DFT-PBE gives AlInSb2 (P-4m2) a mixing energy relative to AlSb and InSb in the F-43m structure of 11.25 meV per atom.